Simulation summary

1. amorphous SiO2 surface with an OH density of 4.1 nm⁻², reaction O-H* + O-VOCl2* → (O)2VOCl* + HCl (later ligand exchange; following O-H* + VOCl3 → O-VOCl2* + HCl; the grafted V is bonded to one O of the surface), lateral cell area of 1.45 nm²: r²SCAN+rVV10 (remark: one patch of a glass that a learned potential made) d(H–Cl) at the TS (bond formed) 1.56 Å, d(V–O) at the TS (bond formed) 1.91 Å, transition-state interatomic distance of the O–H bond broken in the reaction 1.19 Å, transition-state interatomic distance of the V–Cl bond broken in the reaction 2.54 Å, νi(TS), lower bound 331 cm-1